Computed values

ordered Mo₀.₅W₂.₅Ir₂Ni (space group #8) / PET-OMAD-S (machine-learned potential) / average volume per atom: 14 Å³ per atom
LaRuFeSi₂ (space group #119) / r2SCAN meta-GGA / unit-cell parameter a: 4.138 Å / length of lattice vector c: 9.994 Å / calculated density: 6.830 g/cm³ / average nearest-neighbor distance ⟨d_NN⟩: 2.509 Å
ordered W₁.₅Mo₀.₅CuAl₅ (space group #123), (001) plane strained biaxially by -0.5% / HSE06 hybrid DFT / calculated band gap E_g: 0.0 eV
NbZrN₂ (space group #12) / PET-OMat-S (machine-learned potential) / lowest ω_opt(Γ) (< 0 if imaginary): -63.07 cm-1
W₃VSi₈ (space group #65) / GGA-PBEsol / near-Fermi-level density of states (DOS, window half-width ≈ 0.4 eV): 0.243 states/eV per atom
Ba₂Pd₆GaAs (space group #166) / r2SCAN meta-GGA (remark: doubtful: the average over energy may be far from the value at the Fermi level itself, and can even change the other way) / near-Fermi-level density of states (DOS, window half-width ≈ 0.2 eV): 0.291 states/eV per atom
WAs (space group #63) / r2SCAN meta-GGA / largest As–ligand distance in the first coordination shell: 2.906 Å
Cd₃Hg₃S₂Te₄ (space group #156) / PBEsol+D3(BJ) (remark: doubtful: it includes the strain energy of another functional's geometry) / E_form: -0.2 eV per atom